Simulation summary

We ran DD-PBE0 on F on O's site in amorphous Ga-Zn oxide (Ga:Zn = 1:5) (at an O site originally bonded to Ga at 1.80 Å, Zn at 1.89 Å, Zn at 1.98 Å, Fermi level at the conduction band minimum, against ½F2 and ½O2) (remark: a learned potential made the glass; not checked against measurements; one site in one model) and found that its formation energy of the defect in the +1 charge state is -0.14 eV. When bis(2,4-dimethylpentadienyl)ruthenium adsorbed on a full inhibitor layer of acetic acid (bound by AcOH + OH* → C2H3O2* + H2O; 0.7 per nm²) on methylated amorphous SiO2 with 2.8 Si-CH3/nm² and 1.4 OH/nm² (model of SiOCH) (1.45 nm² cell, gas at 10 Pa) is calculated with transition-state theory on r2SCAN+rVV10 (remark: not checked against measurements; one patch of a glass that a learned potential made; the slab may have a lower form; with estimated vibrations), the log10 of the equilibrium fractional coverage by the intact molecule at 250 °C, ignoring reactions is -9.9. We ran scalar-relativistic Hartree-Fock on the N–Rh pair (neutral atoms, isolated) (lowest electronic state found, head-on collision, by centre-of-mass energy) (remark: not checked against measurements) and found that its minimum interatomic separation R_min in a collision at 3 eV is 1.458 Å, its minimum interatomic separation R_min in a collision at 10 eV is 1.211 Å, its minimum interatomic separation R_min in a collision at 30 eV is 1.017 Å, its minimum interatomic separation R_min in a collision at 100 eV is 0.811 Å, its minimum interatomic separation R_min in a collision at 300 eV is 0.630 Å and its minimum interatomic separation R_min in a collision at 1000 eV is 0.4272 Å. When individual Sc atom on a substrate-free, vacancy-free h-BN single layer is calculated with HSE06+rVV10 on r2SCAN+rVV10 geometries (remark: the same calculation in r2SCAN+rVV10 missed its lab check), the adsorption energy at the most stable site, relative to the isolated atom (positive = bound) is 0.29 eV and the transition-state energy relative to the isolated atom, for passage through the sheet is 5.14 eV. When the Kr–Te pair (neutral atoms, isolated) (lowest electronic state found, relative to the separate atoms) is calculated with scalar-relativistic PBE0 (remark: not checked against measurements), the pair potential V(r) at r = 0.3 Å is 10973.8 eV, the pair potential V(r) at r = 0.35 Å is 7504.1 eV, the pair potential V(r) at r = 0.4 Å is 5224.7 eV, the pair potential V(r) at r = 0.45 Å is 3698.0 eV, the pair potential V(r) at r = 0.5 Å is 2707.6 eV and the pair potential V(r) at r = 0.6 Å is 1563.4 eV. We ran RPBE//rev-vdW-DF2 on Co(CH2CHCH2)(CO)3 adsorbed on Co/Si-terminated CoSi(100) precovered with 3.8 CO per nm² (1.56 nm² cell) (remark: the same calculation in rev-vdW-DF2 missed its lab check on clean surfaces) and found that its adsorption energy E_ads (negative = bound) is 0.05 eV. When ion-pair production in the gas phase (e + Co(CO)(NO) → CO⁺ + Co(NO)⁻ + e) is calculated with B2GP-PLYP-D3(BJ)//ωB97X-D3(BJ) (remark: not checked against measurements), the E_th (thermochemical, 0 K) is 14.97 eV. When Chevrel-type Mo6CdS8 (r2SCAN structure) is calculated with r2SCAN+SOC, the areal ballistic conductance for transport normal to the (0001) plane is 0.225 ×10¹⁵ S/m², the areal ballistic conductance for transport normal to the (10-10) plane is 0.214 ×10¹⁵ S/m², the areal ballistic conductance for transport normal to the (11-20) plane is 0.212 ×10¹⁵ S/m² and the areal ballistic conductance for transport normal to the (10-11) plane is 0.232 ×10¹⁵ S/m². We ran transition-state theory with Eckart tunneling on PBE0-D3(BJ)//ωB97X-D3(BJ) (ωB97X-V for some structures) on the protolytic cleavage of a ligand from WCl6 by CH3CH(CH3)OH yielding W(CH3CH(CH3)O)Cl5 and HCl in the gas phase (remark: the same calculation in ωB97M-V missed its lab check on rates) and found that its log10(k_∞/cm³ molecule⁻¹ s⁻¹) at 100 °C is -23.7, its log10(k_∞/cm³ molecule⁻¹ s⁻¹) at 200 °C is -21.9, its log10(k_∞/cm³ molecule⁻¹ s⁻¹) at 300 °C is -20.6 and its log10(k_∞/cm³ molecule⁻¹ s⁻¹) at 400 °C is -19.7. We ran PBEsol + Kubo-Greenwood on amorphous Cu20Si80 (melt-quenched, atoms at rest) (remark: the same calculation in r2SCAN missed its lab check on glasses; the cells have too few levels near the Fermi level for a sure extrapolation; the true value may be far higher, owing to localization; such Si-rich glasses come out far too low; not fully relaxed; a learned potential made the glass) and found that its electrical resistivity in the T → 0 limit is 483 micro-ohm cm. We ran binary-encounter-Bethe (BEB) theory on Hartree-Fock orbitals with an ωB97M-V threshold on gaseous allyl (name: allyl radical) (remark: not checked against measurements) and found that its total ionization cross section at an incident electron energy of 70 eV is 7.40 Å², its total ionization cross section at an incident electron energy of 100 eV is 7.19 Å², its total ionization cross section at an incident electron energy of 200 eV is 5.67 Å², its total ionization cross section at an incident electron energy of 500 eV is 3.30 Å² and its total ionization cross section at an incident electron energy of 1000 eV is 2.00 Å². When the reaction [C3H8N]* + HfCp(NMe2)3 → NMe2* + [C3H8N]Hf(C5H5)(NMe2)2* (HfCp(NMe2)3 = (cyclopentadienyl)tris(dimethylamido)hafnium) at a full inhibitor layer of trimethylamine (bound by NMe3 → C3H8N* + ½ H2; 3.4 per nm²), less one molecule per cell, on bare W(110) (1.48 nm² cell, gas at 10 Pa) is calculated with transition-state theory on optB88-vdW//r2SCAN+rVV10 (remark: not checked against measurements; with estimated vibrations), the log10 of the rate constant from the adsorbed state in s⁻¹ at 250 °C is -17.8. When gaseous Hhfac (name: hexafluoroacetylacetone (enol)) is calculated with ωB97X-D3(BJ), the ZPE correction is 2.140 eV. We ran LAK on r2SCAN geometries on Zn-site-doped ZnO (P63mc, [La]/([La]+[Zn]) = 2.78%, N_La = 1.2×10²¹ cm⁻³) (periodic array of neutral dopants, at the undoped r2SCAN lattice, no spin-orbit coupling) (remark: the same calculation in HSE06 missed its lab check) and found that its band-filling shift of the absorption edge for as many electrons in the rigid bands of the dopant-free host is 1.319 eV, its optical effective mass for the same electron doping modeled by a rigid Fermi-level shift in the undoped host is 0.469 m0 and its unscreened Drude plasma frequency of the pure host with equivalent rigid-band electron doping is 1.86 eV. When the reaction O-H* + MoCl5 → O-MoCl4* + HCl at a full inhibitor layer of acetylacetone (enol) (bound by Hacac + OH* → C5H7O2* + H2O; 3.0 per nm²), less one molecule per cell, on hydroxylated monoclinic ZrO2(-111) facet bearing 4.5 bridging OH groups per square nanometer (1.33 nm² cell, gas at 10 Pa) is calculated with transition-state theory on HSE06-D3(BJ)//r2SCAN+rVV10 (remark: not checked against measurements; from a constrained structure, not a true saddle; the reference layer relaxed to a lower form; the top may be a constrained point on the way into the layer; with estimated vibrations), the common logarithm of the net per-site reaction rate in s⁻¹ at 250 °C, competition from other reactions ignored is 2.9, the common logarithm of the net per-site reaction rate in s⁻¹ at 400 °C, competition from other reactions ignored is 1.9 and the common logarithm of the net per-site reaction rate in s⁻¹ at 550 °C, competition from other reactions ignored is 1.3. We ran LAK on r2SCAN geometries on an O atom (bonded to 2 In, 1 Ga and 1 Zn; 3.19 Å from the defect) at an O vacancy (charge 0; the missing O was bonded to 1 Ga and 2 Zn; nearest metals Ga at 1.4 Å, Zn at 1.8 Å, Ga at 2.9 Å, Zn at 3.1 Å and Ga at 3.8 Å) in InGaZnO4 in a low-density amorphous state at 5.53 g/cm³ (remark: such values missed their lab check; a learned potential made the glass; the sign means little, as η is near 1) and found that its ¹⁷O quadrupole coupling constant (C_Q) is 3.46 MHz.